| formula | symmetry | case | theory | result |
|---|---|---|---|---|
| Sn<sub>3</sub>Zr<sub>5</sub>N | P6<sub>3</sub>/mcm | - | v2-sregTM | N(E) within ~0.4 eV of E<sub>F</sub> 0.533 states/eV per atom |
| TiZr<sub>2</sub>HfN<sub>4</sub> | P3m1 | neutral antisite hafnium on the titanium sublattice, supercell of 32 atoms | HSE03 | N(E) within ~0.4 eV of E<sub>F</sub> 0.234 states/eV per atom |
| Co<sub>8</sub>N | Fm-3m | oxygen-on-nitrogen substitution, sublattice concentration 1/4 | PBEsol | N(E) within ~0.4 eV of E<sub>F</sub> 1.070 states/eV per atom; spin polarisation in the vicinity of the Fermi level -50.92 %; total spin magnetic moment of the cell 45.9 Bohr magnetons; maximum site-projected spin moment 1.885 Bohr magnetons |
| La<sub>8</sub>GeP<sub>3</sub>Te<sub>4</sub> | R-3m | bromine-on-tellurium substitution (site 1 of 2), sublattice concentration 1/8 | r2SCAN | N(E) within ~0.4 eV of E<sub>F</sub> 0.395 states/eV per atom |
| GaCo<sub>2</sub>Y<sub>2</sub> | C2/m | mercury-on-gallium substitution, sublattice concentration 1/6 | PBEsol | N(E) within ~0.4 eV of E<sub>F</sub> 1.034 states/eV per atom; spin polarisation in the vicinity of the Fermi level -9.45 %; maximum site-projected spin moment 0.383 Bohr magnetons |
| Ti2SiMoC4 | P3m1 | B substituting for C (next to 1 Si and 3 Ti), 1 in 16 | PBEsol | N(E) within ~0.4 eV of E<sub>F</sub> 0.424 states/eV per atom |
| Y4SiSe3 | I4/mmm | - | LDA | N(E) within ~0.4 eV of E<sub>F</sub> 0.348 states/eV per atom |
| Ti10NiSnSb4 | C2 | neutral Ti-on-Sb antisite, 32-atom cell | r2SCAN | N(E) within ~0.4 eV of E<sub>F</sub> 0.983 states/eV per atom |
| dipalladium silicide | P31m | indium-on-silicon substitution (site 2 of 2), sublattice concentration 1/9 | MVS | N(E) within ~0.4 eV of E<sub>F</sub> 0.245 states/eV per atom |
| Bi<sub>4</sub>La<sub>3</sub>Ca | Pm-3m | - | SOGGA | N(E) within ~0.4 eV of E<sub>F</sub> 0.726 states/eV per atom |
| GaNi<sub>14</sub>Cr | P4/mmm | neutral antisite gallium on the nickel sublattice (site 3 of 5), supercell of 32 atoms | GAM | N(E) within ~0.4 eV of E<sub>F</sub> 1.369 states/eV per atom; spin polarisation in the vicinity of the Fermi level -38.00 %; total spin magnetic moment of the cell 16.17 Bohr magnetons; maximum site-projected spin moment 2.551 Bohr magnetons |
| AlPd<sub>6</sub>Ta | P4/mmm | neutral antisite tantalum on the aluminum sublattice, supercell of 32 atoms | SOGGA11 | N(E) within ~0.4 eV of E<sub>F</sub> 0.516 states/eV per atom |